{"formula": "Li2ThN2", "sg": "No. 147", "case": "at 3 GPa", "xc": "r2SCAN", "lattice constant a [Å]": 6.363, "lattice constant c [Å]": 5.442, "density [g/cm³]": 7.151, "mean distance to the nearest neighbour [Å]": 2.082, "shortest distance from N to its first shell of neighbours [Å]": 1.990, "longest distance from N to its first shell of neighbours [Å]": 2.090, "experiment": "Li2ThN2 (P-3) at ambient pressure: a = 6.388 Å, density 6.95 g/cm³ (X-ray density)"}
{"formula": "HfZr2TiN4", "sg": "No. 99", "xc": "PBE", "density [g/cm³]": 8.403, "mean distance to the nearest neighbour [Å]": 2.196, "lattice constant a [Å]": 3.193, "lattice constant c [Å]": 9.008, "mean distance from the Ti site to its 6 nearest neighbours [Å]": 2.235}
{"formula": "NbMoTe4", "sg": "P-6m2", "xc": "rVV10", "density [g/cm³]": 7.125, "mean distance to the nearest neighbour [Å]": 2.804, "lattice constant a [Å]": 3.691, "lattice constant c [Å]": 13.81, "mean distance from the Te site to its 3 nearest neighbours [Å]": 2.804}
{"formula": "FePd", "sg": "No. 166", "case": "ferromagnetic", "xc": "r2SCAN", "density of states within about 0.4 eV of the Fermi level [states/eV per atom]": 0.779, "spin polarisation near the Fermi level [%]": -66.42, "largest spin moment on one atom [μB]": 3.095, "experiment": "FePd (P4/mmm): ordered moment 2.9 μB (for Fe, neutron diffraction)"}